1. GeSi4C [P3m1], (11-20) surface, 5.4 Å film: DFT-LDA electronic DOS in a window of about ±0.2 eV centered on the Fermi energy 0.192 states/eV per atom
2. Zr2CN (10-10) surface [R-3m], 3.8 Å thin film: DFT-LDA electronic DOS in a window of about ±0.2 eV centered on the Fermi energy 0.415 states/eV per atom
3. face-centered cubic titanium (110) surface, 5.7 Å thin film: r2SCAN meta-GGA electronic DOS in a window of about ±0.2 eV centered on the Fermi energy 1.393 states/eV per atom
4. Si2CGe (11-20) surface [R3m], 7.1 Å thin film: PBEsol+D3(BJ) electronic DOS in a window of about ±0.2 eV centered on the Fermi energy 0.212 states/eV per atom
5. tantalum trialuminide, film with its surfaces parallel to the (100) planes, ~8 Å thick, outermost Al replaced by Cu: DFT (PBE) electronic DOS in a window of about ±0.2 eV centered on the Fermi energy 0.901 states/eV per atom
6. PtNiSi2 [P4mm]: DFT (PBEsol) electronic DOS in a window of about ±0.2 eV centered on the Fermi energy 0.262 states/eV per atom, average v_F 5.657 10⁵ m/s
7. palladium monosilicide [P2_13]: r2SCAN meta-GGA electronic DOS in a window of about ±0.2 eV centered on the Fermi energy 0.295 states/eV per atom
8. Co3Ge2 [P-6m2], (11-20) surface, 3.9 Å film: DFT (PBEsol) electronic DOS in a window of about ±0.2 eV centered on the Fermi energy 1.211 states/eV per atom, spin polarization near the Fermi level -41.33 %, highest spin moment of any atom 0.914 μ_B
9. NbSSe [R3m], sheet, 3 layers: vdW-DF-cx electronic DOS in a window of about ±0.2 eV centered on the Fermi energy 0.912 states/eV per atom
10. bcc iron (001) surface, 18.5 Å thin film: DFT (PBEsol) electronic DOS in a window of about ±0.2 eV centered on the Fermi energy 1.083 states/eV per atom, spin polarization near the Fermi level 8.75 %, highest spin moment of any atom 2.884 μ_B
11. RuCoNiAl [F-43m], (110) surface, 4.1 Å film: DFT (PBEsol) electronic DOS in a window of about ±0.2 eV centered on the Fermi energy 1.345 states/eV per atom, spin polarization near the Fermi level -26.56 %, highest spin moment of any atom 1.526 μ_B
12. Ni3Mo2P (10-10) surface [P6_3/mmc], 8.1 Å thin film: DFT-LDA electronic DOS in a window of about ±0.2 eV centered on the Fermi energy 1.068 states/eV per atom
13. ZnCuS2 (010) surface [Pmc2_1], 19.5 Å thin film: PBE+D3 electronic DOS in a window of about ±0.2 eV centered on the Fermi energy 0.694 states/eV per atom
14. CuAl2-type iron digermanide (101) surface, 5.6 Å thin film: DFT (PBEsol) (remark: not the ground state) electronic DOS in a window of about ±0.2 eV centered on the Fermi energy 0.711 states/eV per atom, spin polarization near the Fermi level -33.16 %, highest spin moment of any atom 1.498 μ_B
15. Mg3Au [P63/mmc]: DFT-LDA electronic DOS in a window of about ±0.2 eV centered on the Fermi energy 0.282 states/eV per atom
16. Mo2SiGe, film with its surfaces parallel to the (100) planes, ~10 Å thick, outermost Mo replaced by W: DFT (PBE) electronic DOS in a window of about ±0.2 eV centered on the Fermi energy 0.732 states/eV per atom
17. Sc, (111) film, about 8 Å thick: r2SCAN meta-GGA electronic DOS in a window of about ±0.2 eV centered on the Fermi energy 2.092 states/eV per atom
18. NbSiAs (100) surface [P4/nmm], 10.4 Å thin film: DFT (PBEsol) electronic DOS in a window of about ±0.2 eV centered on the Fermi energy 0.421 states/eV per atom
19. Ta2AsP (100) surface [Imm2], 5.1 Å thin film: DFT (PBE) electronic DOS in a window of about ±0.2 eV centered on the Fermi energy 0.639 states/eV per atom
20. Sn2AgAu (10-10) surface [P-3m1], 14.9 Å thin film: DFT (PBE) electronic DOS in a window of about ±0.2 eV centered on the Fermi energy 0.411 states/eV per atom
21. RuNi [P4/mmm], (110) surface, 16.5 Å film: DFT (PBEsol) electronic DOS in a window of about ±0.2 eV centered on the Fermi energy 1.523 states/eV per atom
22. MgIn2, (010) film, about 9 Å thick ({001} on the underlying tetragonal axes), with Ga for the outermost In: DFT-LDA electronic DOS in a window of about ±0.2 eV centered on the Fermi energy 0.398 states/eV per atom
23. ZrWSi [Ima2], (010) surface, 12.5 Å film: PW91 electronic DOS in a window of about ±0.2 eV centered on the Fermi energy 0.777 states/eV per atom
24. GaGdMg (10-10) surface [P-62m], 6.3 Å thin film: DFT (PBEsol) (remark: doubtful) electronic DOS in a window of about ±0.2 eV centered on the Fermi energy 1.204 states/eV per atom, spin polarization near the Fermi level -13.57 %
25. Al2Co (11-20) surface [P-3m1], 6.9 Å thin film: AM05 electronic DOS in a window of about ±0.2 eV centered on the Fermi energy 0.857 states/eV per atom, spin polarization near the Fermi level -37.21 %, highest spin moment of any atom 1.077 μ_B
26. 4H-silver (0001) surface, 16.4 Å thin film: DFT-LDA electronic DOS in a window of about ±0.2 eV centered on the Fermi energy 0.296 states/eV per atom
27. Fe2BaP2 [I4/mmm]: revPBE electronic DOS in a window of about ±0.2 eV centered on the Fermi energy 0.501 states/eV per atom
28. Sn2CuPt, film with its surfaces parallel to the (10-10) planes, ~11 Å thick, outermost Sn replaced by Pb: DFT (PBEsol) electronic DOS in a window of about ±0.2 eV centered on the Fermi energy 0.464 states/eV per atom
29. T′-La2CuO4 [I4/mmm]: DFT (PBEsol) (remark: doubtful) electronic DOS in a window of about ±0.2 eV centered on the Fermi energy 0.132 states/eV per atom
30. NbTaN2 (10-10) surface [P-3m1], 10.0 Å thin film: vdW-DF-cx electronic DOS in a window of about ±0.2 eV centered on the Fermi energy 0.378 states/eV per atom
31. bismuth oxytelluride (100) surface [I4/mmm], 5.9 Å thin film: DFT (PBE) electronic DOS in a window of about ±0.2 eV centered on the Fermi energy 0.178 states/eV per atom
32. zirconium, film with its surfaces parallel to the (11-20) planes, ~8 Å thick, outermost Zr replaced by Hf: DFT (PBEsol) electronic DOS in a window of about ±0.2 eV centered on the Fermi energy 1.217 states/eV per atom